DFT results

crystal	space group	system	method	remark	isotropic hyperfine coupling constant of ¹⁷⁷Hf [MHz]	dipolar ¹⁷⁷Hf hyperfine coupling constant T (A∥ = a_iso + 2T) [MHz]
monoclinic hafnium oxide	-	F_O-Va_O complex, charge 0, spin 1/2, on the O site with 4 Hf at a mean 2.20 Å and the O site with 3 Hf at a mean 2.08 Å, about C1 symmetry, nucleus: Hf with 5 O at 2.09 to 2.22 Å and 1 F at 2.21 Å, with the most spin	r²SCAN on HSE06 geometries	hardly checked against measurements for such a metal; the orbital term is left out, and may be large; the isotropic part lacks core polarization	-9.63	7.08
ordered Hf0.5Zr0.5O2	Pc	La_Hf center, polar orthorhombic phase, Hf and Zr in alternate (001) planes, charge +2, spin 3/2, about C1 symmetry, nucleus: Hf with 7 O at 2.01 to 2.20 Å, 2.19 Å from the atom with the most spin	r²SCAN on HSE06 geometries	a lower, rearranged state exists; the defect's images may have set the spin's place; the isotropic part lacks core polarization	-10.1	-0.23
hafnon (hafnium silicate)	-	H_i center, charge 0, spin 1/2, about C2 symmetry, nucleus: Hf with 8 O at 2.11 to 2.26 Å, 3.23 Å from the atom with the most spin, mean of 2 alike	r²SCAN on HSE06 geometries	this charge is never the stable one; the isotropic part lacks core polarization	-3.40	0.21